First-principles data

## La₄BaSi₃O₁₃(0001) surface [P6̄, No. 174]
r²SCAN results
surface energy: 0.82 J/m2

## orthorhombic iridium monosilicide
GGA-PBEsol results
net moment: 0.00 μB/atom

## Al₂MgSiN₄ [Pmn2₁, No. 31]
GW (G0W0@r2SCAN) results
theoretical band gap: 6.40 eV

## Ca2Co11O22 [P-1]
r2SCAN+U results
shear modulus: 45 GPa
Young's modulus: 108 GPa

## AlBe₂PN₄ [Pc, No. 7]
HSE results
net moment: 0.00 μB/atom

## Hf2Ta2C2AsP [P3m1]
r²SCAN results
density: 12.14 g/cm³
cohesive energy: 7.27 eV/atom
states at Fermi level: 0.134 per eV per atom

## HgSe2 [P3121]
r2SCAN+rVV10 results
net moment: 0.00 μB/atom

## Be₁₃Cu₂Te₁₄ [P3m1, No. 156]
r2SCAN+rVV10 results
volume: 22.2 Å³/atom

## AgCdAuGeTe4 [I-4], temperature: 300, bands: hse06, doping: 20
Boltzmann transport at a constant relaxation time (r2SCAN's bands fitted to HSE06's, with spin-orbit coupling) results
Seebeck coefficient with 10²⁰ electrons per cm³ at 300 K from the bands alone: -55 μV/K
conductivity mass with 10²⁰ electrons per cm³ at 300 K: 0.26 mₑ
complexity factor with 10²⁰ electrons per cm³ at 300 K: 1.9
peak power factor with electrons at 300 K for 10 fs: 0.7 μW/(cm K²)
peak power factor with electrons at 300 K for 10 fs along the best axis: 0.7 μW/(cm K²)
ratio of the best axis's peak power factor with electrons at 300 K to the worst axis's at that doping: 1.1

## Ga₅As₅H₅I₂BrCl₂ [Pmn2₁, No. 31]
HSE06+D3 results
theoretical band gap: 2.24 eV

## CoCrWO6 [P312]
r²SCAN results
energy of formation: -2.03 eV/atom

## Se₂S [P2₁/c, No. 14]
r²SCAN results
density: 3.55 g/cm³
cohesive energy: 2.64 eV/atom

## CrVO₄H₂ [C2/m, No. 12]
r2SCAN+rVV10 results
shear modulus: 47 GPa
Young's modulus: 125 GPa

## Hf₂Mg₅N₆ [C222, No. 21]
HSE results
theoretical band gap: 3.54 eV

## OsCoRe₃ [P2₁/m, No. 11]
r2SCANh results
energy of formation: 0.02 eV/atom

## In₂HgSe₂ [P6̄m2, No. 187], start: r²SCAN
GW (G0W0@r2SCAN) results
theoretical band gap: 1.63 eV